W$_2$InLiO$_6$ (space group Fm$\bar{3}$m, No. 225) by LDA (remark: doubtful: the cell and its end members may not have kept one structure) → E$_{mix}$ (ref. LiWO$_3$ and InWO$_3$, both R$\bar{3}$c) 53.47 meV/atom